First-principles data

HSE06 run on tetragonal CuF in No. 139 (remark: doubtful) finished: calculated band gap = 0.44 eV